Task: estimate the r2SCAN on r2SCAN+rVV10 geometries result for a surface Hf atom (bonded to 6 O, and to O of the adsorbate; 2.0 Å below the adsorbate-free surface's top heavy atom) beside the adsorbed product of the step O-HfI3* + H2O → O-HfI2(OH)* + HI (earlier: HfI4 binds at O-H and loses I as HI) on hydroxylated monoclinic HfO2(-111), with 2.3 terminal OH and 2.3 bridging OH per nm² (coverage 0.76 per nm²) (remark: the product may have lower forms).
Answer: net Bader charge of the hafnium atom in the ground state 2.65 e and Bader charge of Hf with the core hole (hole charge included) 2.79 e